compound, space group, case, functional, remark, result
one Mo atom on free-standing monolayer h-BN with a four-atom hole (one N and its three neighbours) whose 6 rim atoms each carry one H, -, -, RPBE on r²SCAN+rVV10 geometries, the same calculation in r2SCAN+rVV10 missed its lab check, "energy at the penetration transition state, referenced to the free atom 1.78 eV; energy change from an adatom on the pristine sheet to the transition state for crossing the sheet 1.66 eV"
aqueous cleavage of the Si-N bond of Si(NH2)2F-NHSiH3 (a cluster model of silicon nitride) by HO2⁻ (keeping its O-O bond), -, "3 further explicit waters, etchant at 1 mol/L, associative path", ωB97M-V/SMD//B3LYP-D4, "this method missed its lab check; the change with temperature is unreliable; probably overstates the barrier, as another protonated group would leave first; ωB97M-V's Si-N barriers are far below those from measured etch rates", Gibbs free energy of activation ΔG‡ at 80 °C for the greatest climb from the reactants or any previously reached minimum (whether or not on the path) 46.9 kJ/mol; log10 of the per-bond transition state theory rate in s⁻¹ at 80 °C in 1 M etchant 5.9
"aqueous conversion of [Cu(H2PO2)(H2O)5]⁺ (octahedral, doublet, ligand bound by 1 O) to [Cu(H2PO2)(H2O)3]⁺ (square planar, doublet, ligand bound by 1 O)", -, "balanced by liquid water; ligand, in any protonation state: hypophosphite", PBE0-D3(BJ)/SMD//B3LYP-D4 with no outer waters, not checked against measurements, ΔG°(25 °C) 10.1 kJ/mol
amorphous oxide of In and Zn in the atomic ratio 1:3, -, "O atom (bonded to 3 In and 1 Zn at 1.96 to 2.62 Å), defect-free, quenched sample 2", r²SCAN with semicore states, such values missed their lab check; a learned potential made the glass, oxygen-17 quadrupolar coupling C_Q 1.57 MHz
amorphous In-Ga-Zn oxide (In:Ga:Zn = 10:1:1), -, "In atom (with a share of the trapped electrons; neighbours O at 2.10, 2.12, 2.15 and 2.28 Å; nearest metal In at 2.87 Å; 1.85 Å from the defect) at an O vacancy (charge 0; the missing O was bonded to 3 In; nearest metals In at 1.5 Å, In at 1.9 Å, In at 2.6 Å, In at 3.0 Å and In at 3.5 Å)", HSE06 on r²SCAN geometries, "such values missed their lab check, which had only other elements; a learned potential made the glass", C_Q(¹¹⁵In) 125 MHz; η (EFG) 0.55
amorphous In-Ga-Zn oxide (In:Ga:Zn = 2:1:2), -, "Ga atom (bonded to 4 O; 2.45 Å from the defect) at interstitial H (charge -1; as a hydroxyl; nearest metals Zn at 2.3 Å, Ga at 2.5 Å, Ga at 2.5 Å, Zn at 2.6 Å and Zn at 2.8 Å)", HSE06 on r²SCAN geometries, "such values missed their lab check; a learned potential made the glass; metals trap two of the electrons, and in HSE06 such forms are almost never as stable as charge +1", ⁷¹Ga quadrupole coupling constant (C_Q) 13.3 MHz
a free-standing (101) film of 6 cation layers cut from tetragonal (P42/nmc) ZrO2, -, "indexed on a 3.6 × 3.6 × 5.2 Å cell, bare, doped with 1 Ge for Zr per 45 Å² cell, dopants in the second cation layer", one-shot HSE06 on r²SCAN+rVV10 orbitals and geometries, the same calculation in r2SCAN+rVV10 missed its lab check, segregation energy from the film's middle (negative if favorable) -0.069 eV per Ge
amorphous oxide with a metal composition of In:Ga:Zn = 4:2:3, -, "Ga atom (bonded to 4 O at 1.80 to 1.91 Å), defect-free, quenched sample 6", LAK on r²SCAN geometries, such values missed their lab check; a learned potential made the glass, ⁷¹Ga quadrupole coupling constant (C_Q) -18.0 MHz
GaAs (F-43m) at a substitutional C doping level of 8.1×10²⁰ cm⁻³ (As-site dopant fraction x = 3.7%), -, "periodic array of neutral dopants, at the undoped r2SCAN lattice, no spin-orbit coupling", TASK on r²SCAN geometries, not checked against measurements, "dopant-induced shift of the lowest CBM sublevel -0.269 eV; spectral weight (split conduction band edge, lowest level) 70 %; energy of the second-lowest split conduction-band-edge level in the doped crystal relative to the undoped edge 0.352 eV; spectral weight of the second-lowest level formed by splitting of the conduction band edge E_c 27 %"
"Mo(110), with half a layer of O in threefold hollows (2×1)", -, "C atom (in CH3O; bonded to 3 H and O) of the adsorbed product of the step MeOH → OMe* + H* (MeOH dissociates at a bond to H), coverage 0.89 per nm²", r²SCAN on r²SCAN+rVV10 geometries, the product may have lower forms, "ground-state QTAIM charge of C 0.41 e; net Bader charge of the core-ionized carbon atom, core-hole charge included -0.64 e; Bader electron gain ΔN of the adsorbate in response to core ionization (overestimates the transferred charge) 0.42"
interstitial hydrogen in amorphous gallium zinc oxide (Ga:Zn = 1:1), -, "charge +1, as a hydroxyl whose O is bonded to Ga at 1.85 Å, Ga at 1.88 Å, with the next O 1.52 Å from H", r2SCAN meta-GGA, a learned potential made the glass; this method's wavenumbers just missed their lab check, harmonic ν(O-H) 2518 cm^-1; oxygen–hydrogen bond length 1.028 angstrom; Bader charge of H 0.64 e
tetragonal (P42/nmc) HfO2 with Ce on 12.5% of the cation sites, -, "clamped to the polar phase's (111) plane at 0% biaxial strain, in its own lowest orientation, one quasi-random Hf28Ce4O64 cell", GGA-PBEsol, "not checked against measurements; the tetragonal cell is distorted, and is tetragonal only on average", ε_∞ (mean) 5.56
amorphous InGaZnO4, -, "O atom (bonded to 1 Ga and 3 Zn; 3.20 Å from the defect) at an O vacancy holding one H (charge -1; as H on metal; the missing O was bonded to 3 In and 1 Zn; nearest metals Zn at 1.5 Å, Zn at 1.7 Å, Zn at 1.8 Å, Zn at 2.4 Å and Zn at 3.2 Å)", HSE06 on r²SCAN geometries, "such values missed their lab check; a learned potential made the glass; metals trap two of the electrons, and in HSE06 such forms are almost never as stable as charge +1; includes a lasting rearrangement of the glass", oxygen-17 quadrupolar coupling C_Q 1.67 MHz
wurtzite AlN with La on 8.33% of the cation sites, -, "(0001) film at -2% biaxial strain, one quasi-random Al44La4N48 cell", GGA-PBEsol, not checked against measurements, unit-cell edge length a 3.123 angstrom; lattice parameter c 5.147 angstrom
H-covered 4H-SiC(0001) with bilayer steps, -, "band of the bend of CH bonded to three Si (4 modes per cell) at the reacting site before the step H* + H* → H2(g) (at two neighbouring atoms of a step's edge (C-H and C-H); with very narrow terraces), 2.6 nm² cell", rev-vdW-DF2, not checked against measurements, out-of-plane IR intensity per cell 21 km/mol
bare amorphous HfO2 substrate, -, "reaction [C6H7N]* + MoCl5 → [C6H7N]·MoCl5 at a full inhibitor layer of aniline (bound by aniline → C6H6N* + H*; 1.7 per nm²), 1.19 nm² cell, gas at 10 Pa", transition-state theory on HSE06-D3(BJ)//r²SCAN+rVV10, not checked against measurements; one patch of a glass that a learned potential made; with estimated vibrations, "log10 of the site-normalized net reaction rate in s⁻¹ at 250 °C, with competing channels neglected -17.9; log10 of the site-normalized net reaction rate in s⁻¹ at 400 °C, with competing channels neglected -9.4; log10 of the site-normalized net reaction rate in s⁻¹ at 550 °C, with competing channels neglected -4.0"
the reaction CH2CH2I* → CH2ICH* + H* on Ru(0001), -, -, harmonic transition-state theory on rev-vdW-DF2, "this method missed its lab check on barriers; only an estimate, as no saddle converged; a reactant or product has no intact minimum", log10 of the backward rate constant in site⁻¹ s⁻¹ at 300 °C and unit coverages 9.5
MoC, P-6m2, interstitial cobalt diffusion, r2SCAN meta-GGA, -, Bader charge on Co at the saddle point -0.08 e; magnetic moment of Co at the transition state 1.16 Bohr magnetons; defect relaxation volume in the saddle-point configuration 13.2 Å3; minimum Co-C distance at the transition state 2.06 angstrom; minimum Co-Mo distance at the transition state 2.26 angstrom
gaseous GaF3(NHMe2)⁻, -, "doublet, in loosely held pieces, anion of: (dimethylamine)trifluorogallium", ωB97X-D3(BJ), -, Hirshfeld charge on Ga 0.27 e; lowest Hirshfeld (stockholder) charge at any one fluorine centre -0.39 e; max. Hirshfeld charge on one F atom -0.37 e; Hirshfeld ρ_s(Ga) 0.79; Hirshfeld spin population per F atom 0.07
F atom adsorbed on the clean Pd(111) surface, -, coverage 0.95 per nm², r²SCAN+rVV10, -, surface distortion energy 0.10 eV; E_int between the deformed adsorbate and surface -3.43 eV; nonlocal dispersion contribution to the adsorption energy -0.10 eV; zero-point energy change upon adsorption (ΔZPE) 0.04 eV; maximum harmonic frequency of the adsorbate 335 cm^-1
Ru2Al3, I4/mmm, "interstitial chlorine diffusion, in the fastest direction, within the (001) plane, under 1 bar of Cl2, as if the solution stayed dilute and no compound formed", r²SCAN+rVV10 + harmonic transition-state theory on rescaled r²SCAN geometries and vibrations, not checked against measurements; reaching this path from the most stable site may cost more, common logarithm of the permeability coefficient in atoms per metre per second at 100 °C -62.3; common logarithm of the permeability coefficient in atoms per metre per second at 400 °C -26.9; common logarithm of the permeability coefficient in atoms per metre per second at 800 °C -10.4
one Sn adatom on free-standing monolayer h-BN with a four-atom hole (one N and its three neighbours) whose 6 rim atoms are replaced by O, -, -, rev-vdW-DF2 on r²SCAN+rVV10 geometries, not checked against measurements; assumes that the spin changes freely, trans-sheet penetration energy barrier measured from the as-landed position 1.15 eV
CH3C(CH)NC(CH3)(O)NC(CH2)CH2* → CH3C(CH)NC(CH3)NC(CH2)CH2* + O* on Cu(111), -, -, rev-vdW-DF2, this method missed its lab check, transition-state energy relative to the adsorbed reactant 0.32 eV
bare Al(111) slab, -, "C atom (in C2H5Zn; bonded to 3 H and C) of reacted ZnEt2 (split into C2H5Zn (on Al) and C2H5 (on Al)), coverage 0.91 per nm²", PBEsol ΔSCF on r²SCAN+rVV10 geometries, "its lab check passed, but had no case like this; other products may be lower; a charge-transfer final state, so the main line may lie higher", Fermi-referenced C 1s XPS binding energy calibrated to a single measured peak 284.59 eV